Calculated properties

OTe5Y4 (space group C2/m) by PBEsol -> V/N 35.2 Å3/atom
Co2AgPd intermetallic (space group P2_1/m) by PBEsol -> V/N 13.2 Å3/atom